DFT results

| Compound | Space group | Functional | Colour CIELAB (L*) | Colour CIELAB (a*) | Colour CIELAB (b*) | Colour CIELAB (C*) |
|---|---|---|---|---|---|---|
| HfZr₂IrAu₂Al₃ | Amm2 | r²SCAN | 75 | 0.00 | 2 | 2 |
| YMgRh₂ | Fm3̄m | r²SCAN | 80 | -3 | 8 | 9 |
| FeCoIr₂ | P4/mmm | r²SCAN | 89 | -1 | 1 | 2 |
| TiCr₂B₄ | Immm | r²SCAN | 76 | 4 | 5 | 6 |
| LaMgCu₂Ga₂ | P3̄m1 | r²SCAN | 75 | -1 | -2 | 2 |
| RhCu5Au6 | Immm | r²SCAN | 85 | -1 | 9 | 9 |
| Ba₃In₂Ga₂Ge₄ | P3̄m1 | r²SCAN | 71 | -1 | -2 | 2 |
| RhAgZn2 | P4/mmm | r²SCAN | 81 | -2 | 8 | 8 |
| Y₅Pd₄Zn | P4/mmm | r²SCAN | 75 | 3 | 17 | 17 |
| FeRu₃Si₂ | P4/mmm | r²SCAN | 76 | -2 | 2 | 3 |
| YPd₂Ge₂ | I4/mmm | r²SCAN | 73 | 6 | 7 | 10 |
| Ca₅Pt₂Bi | I4/mcm | r²SCAN | 67 | 4 | -6 | 7 |
| Zr2Pd2Sn | P4/mbm | r²SCAN | 79 | 1 | 0.00 | 1 |
| MgFe₅ | F4̄3m | r²SCAN | 79 | -1 | 1 | 1 |
| Mg₂Au₂Zn | P4/mbm | r²SCAN | 94 | 1 | 5 | 5 |
| Sc₄Pd₂InGa | R3̄m | r²SCAN | 67 | 1 | -1 | 1 |